{"compound": "single CuInP2S6-type layer of CuYP2S6", "system": "in a form with the mobile ion in the middle plane, moved towards the other metal, on the polar form's lattice", "method": "DFT-r2SCAN", "remark": "not checked against measurements", "ΔE relative to the polar state [meV per 10-atom cell]": 168.34}